Calculated properties

| formula | symmetry | case | theory | result |
|---|---|---|---|---|
| Cs$_{2}$LiInF$_{6}$ | P$\bar{3}$m1, trigonal | strained +2.25% in shear between [11$\bar{2}$0] and [0001] | r2SCAN+rVV10 | energy difference ΔE with respect to the unstrained lattice 0.224 meV per atom; tangential stress 0.179 GPa |
| IrAsTe | Pmn2$_{1}$, orthorhombic | biaxial ε$_{∥}$ = -1%, (100) plane | SCAN+rVV10 | energy difference ΔE with respect to the unstrained lattice 4.095 meV per atom; mean in-plane normal stress in the tension-positive convention -3.305 GPa |
| RaMgPH | P3m1 | -0.5% biaxial strain in the (0001) plane | rVV10+SOC | energy difference ΔE with respect to the unstrained lattice 0.348 meV per atom; mean in-plane normal stress in the tension-positive convention -0.515 GPa |
| CuAu-I ordered In$_{0.5}$Ga$_{0.5}$As | P$\bar{4}$m2, tetragonal | under uniaxial strain of +2% in the [001] direction | PET-OMat-S+D3(BJ) (machine-learned potential) | energy difference ΔE with respect to the unstrained lattice 1.818 meV per atom; uniaxial stress (tension positive) 1.172 GPa |